[HSE06-D3(BJ)//r²SCAN+rVV10] hydrogen-passivated (2×1) reconstruction of the silicon (001) surface, outside the reaction site, reaction SiCl4(g) → SiCl3* + Cl* (dissociative adsorption) at the two atoms of one dimer (bare Si and bare Si), periodic surface cell, 2.36 nm² (remark: r2SCAN+rVV10 missed its lab check on barriers): E_a from the adsorbed state = 0.30 eV, saddle-point energy relative to the separated reactants = -0.25 eV, ΔE‡_rev = 2.61 eV, overall energy barrier (largest rise from any state to a later one) = 0.30 eV
[RPBE//r²SCAN+rVV10] hydroxylated low-quartz SiO2(0001) with 9.7 geminal Si-OH per nm², etch step (*O)2Si(OH)2 + HI(g) → (*O)2SiI(OH) + H2O(g) (HI replacing OH), 1.44 nm^2 surface supercell (remark: r2SCAN+rVV10 missed its lab check on barriers; a higher saddle may lie on the way; the saddle covers only a later part of the step): E_a from the adsorbed state = 1.37 eV, transition-state energy vs. reactants at infinite separation = 1.49 eV, maximum energy climb along the path through desorption, from any state to a later one = 1.49 eV